First-principles data

r2SCAN meta-GGA gives In4AsP3 (space group Amm2) an ω$_{max}$(Γ) of the simulation cell of 321.8 cm^-1.
DFT (PBEsol) predicts that tetragonal ordered Sc$_{0.5}$In$_{0.5}$N (space group P4/mmm) has an ω$_{max}$(Γ) of the simulation cell of 512.6 cm^-1.
MACE-MPA-0 (machine-learned potential) predicts that orthorhombic HgIrO$_3$ (space group Cmcm) has an ω$_{max}$(Γ) of the simulation cell of 632.3 cm^-1.
DFT (PBE) predicts that SrCaSn2O6 (space group I-42m) has an ω$_{max}$(Γ) of the simulation cell of 714.7 cm^-1.
DFT (PBE) gives rhombohedral ordered Al$_{1.5}$Ga$_{0.5}$O$_3$ (space group R$\bar{3}$) an ω$_{max}$(Γ) of the simulation cell of 702.0 cm^-1 and an enthalpy of mixing ΔH$_{mix}$ from the R$\bar{3}$ end members Al$_2$O$_3$ and Ga$_2$O$_3$ of 12.10 meV atom⁻¹.
DFT (PBE) predicts that orthorhombic HfGeO$_4$ (space group Cmmm) has an ω$_{max}$(Γ) of the simulation cell of 773.7 cm^-1.
PET-MAD-S 1.6 (machine-learned potential) gives zinc-blende SiC an ω$_{max}$(Γ) of the simulation cell of 807.8 cm^-1.
SevenNet-l3i5 (machine-learned potential) predicts that Ni6Sn2BiSb (space group Pmm2) has an ω$_{max}$(Γ) of the simulation cell of 276.5 cm^-1.
RPBE predicts that Cs3SF (space group Pm-3m) has an ω$_{max}$(Γ) of the simulation cell of 214.9 cm^-1.
DFT (PBEsol) predicts that AlGaAs2 (space group P3m1) has an ω$_{max}$(Γ) of the simulation cell of 353.9 cm^-1.
PET-MAD-S 1.6 (machine-learned potential) predicts that cubic Cd$_2$HF$_3$ (space group Pn$\bar{3}$m) has an ω$_{max}$(Γ) of the simulation cell of 768.6 cm^-1.
MACE-MPA-0 (machine-learned potential) predicts that a two-dimensional crystal of CdSbO$_3$ (remark: doubtful: this method may have relaxed the cell to another structure than the given one) has an ω$_{max}$(Γ) of the simulation cell of 626.8 cm^-1.
DFT (PBEsol) gives hexagonal SnO$_2$ (space group P6$_2$22) an ω$_{max}$(Γ) of the simulation cell of 879.8 cm^-1.
rigid-ion Morse (force field) predicts that monoclinic Sn$_3$Si$_2$GeO$_{12}$ (space group P2) has an ω$_{max}$(Γ) of the simulation cell of 989.9 cm^-1.
MACE-MPA-0 (machine-learned potential) predicts that tetragonal MgPbTi$_2$O$_6$ (space group I4mm) has an ω$_{max}$(Γ) of the simulation cell of 817.5 cm^-1.
DFT (PBE) gives monoclinic Sn$_2$TiSiO$_8$ (space group Pm) an ω$_{max}$(Γ) of the simulation cell of 808.5 cm^-1 and a m$_h$* (harmonic average over directions) of 1.669 m0.